DFT results

We ran PBEsol on ordered Hf₀.₅Ti₀.₅As₀.₅P₀.₅ in P-3m1, #164 and found that its B_0 is 142 GPa. When Fe₄Mo in I4/m, #87 is calculated with EAM (force field), the B_0 is 184 GPa. When LaCuIn2 in Cmcm is calculated with PET-OMat-S (machine-learned potential), the B_0 is 61 GPa. We ran PBEsol on BiTi₂Hf₂Sb in I4mm, #107 and found that its B_0 is 123 GPa. We ran SevenNet-0 (machine-learned potential) on Cu3Nb2O8 in P-1 (remark: not the ground state) and found that its B_0 is 72 GPa. We ran PET-OMat-S (machine-learned potential) on Zn₂Mg₄Ba₃Sb₆ in P31m, #157 and found that its B_0 is 36 GPa. When Zn8Se4TeS3 in R3m is calculated with SevenNet-0+D3(BJ) (machine-learned potential), the B_0 is 65 GPa. When CdZn4SeTe4 in Imm2 is calculated with PBEsol, the B_0 is 51 GPa. We ran MACE-MPA-0 (machine-learned potential) on HfSc₂SiO₇ in Cm, #8 and found that its B_0 is 121 GPa. When Nb₂PtS₄Se₂ in C2/m, #12 is calculated with r2SCAN+D3(BJ), the B_0 is 46 GPa. When PtIr₅Rh₂ in C222, #21 is calculated with HSE06, the B_0 is 359 GPa. We ran PET-OMAD-S (machine-learned potential) on Pb₃MgS₄ in R-3m, #166 and found that its B_0 is 58 GPa.